First-principles data

compound & symmetry & case & method & remark & formation energy E$_f$ [eV] \\
\hline
Al$_2$Se$_3$ & P3m1 & $\mathrm{Al_{i}}^{×}$, 45-atom cell, Se-rich & MACE-MPA-0 (machine-learned potential) & doubtful: it includes the strain energy of another functional's geometry & 2.91 \\
In7GaP4As4 & R3m & neutral P interstitial, 48-atom cell, from the pure elements & TM & doubtful: it includes the strain energy of another functional's geometry & 2.18 \\
F$_6$NaRb$_2$Tl & Fm$\bar{3}$m & $\mathrm{V_{Tl}}^{×}$, 40-atom cell, from the pure elements & MACE-MPA-0 (machine-learned potential) & doubtful: the cell's symmetry or starting geometry may have kept it from a lower structure & 9.21 \\
FeGe$_3$Mn$_4$ & P$\bar{3}$1m & $\mathrm{Mn_{i}}^{×}$, 32-atom cell, from the pure elements & MACE-MPA-0 (machine-learned potential) & - & 0.61 \\
AgCu$_4$Ti$_3$ & Pmm2 & $\mathrm{Cu_{Ag}}^{×}$, 32-atom cell, from the pure elements & AM05 & doubtful: it includes the strain energy of another functional's geometry & -0.16 \\
N$_3$Sr$_3$V & Cmcm & $\mathrm{v_{N}}^{×}$ (site 1 of 2), 28-atom cell, from the pure elements & DFT-PBEsol & - & 3.85 \\
NbVW & Imma & $\mathrm{v_{V}}^{×}$, 36-atom cell, from the pure elements & SevenNet-l3i5 (machine-learned potential) & - & 2.11 \\
Fe$_6$Ga$_6$Hf & Immm & $\mathrm{V_{Fe}}^{×}$ (site 2 of 2), 26-atom cell, from the pure elements & DFT-PBEsol & - & 1.75 \\
AlGa$_5$P$_2$Sb$_4$ & P1 & $\mathrm{V_{Ga}}^{×}$ (site 1 of 3), 24-atom cell, from the pure elements & hybrid DFT (HSE06) & doubtful: it includes the strain energy of another functional's geometry & 3.20 \\
Heusler AlCu$_2$Hf & Fm$\bar{3}$m & $\mathrm{V_{Al}}^{×}$, 32-atom cell, from the pure elements & hybrid DFT (HSE06) & doubtful: it includes the strain energy of another functional's geometry & 3.21 \\
Mo$_3$S$_4$Se$_4$W & P$\bar{6}$m2 & $\mathrm{S_{Se}}^{×}$ (next to 3 Mo), 36-atom cell, from the pure elements & HSE06+D3(BJ) & doubtful: it includes the strain energy of another functional's geometry & -0.39 \\
Al$_2$Ti & Pmmn & $\mathrm{H_{i}}^{×}$, 24-atom cell, Al-rich & TPSS & doubtful: it includes the strain energy of another functional's geometry & -0.62 \\
ZrTeSe4 & C2/m & neutral Te vacancy, 36-atom cell, from the pure elements & r2SCAN+D3(BJ) & doubtful: the cell, or its vacuum, may be too small for this result & 1.34 \\
Y8Sb3PTe4 & R-3m & neutral Y vacancy (next to 1 P, 2 Sb and 3 Te), 32-atom cell, from the pure elements & SOGGA & doubtful: it includes the strain energy of another functional's geometry & 2.57 \\
V5Al2C3 & R-3m & neutral C vacancy (site 1 of 2), 40-atom cell, from the pure elements & hybrid DFT (HSE06) & doubtful: it includes the strain energy of another functional's geometry & 2.84 \\
CaMg$_{11}$Pd & P$\bar{1}$ & $\mathrm{He_{i}}^{×}$, 26-atom cell, from the pure elements & AM05 & doubtful: it includes the strain energy of another functional's geometry & 1.41 \\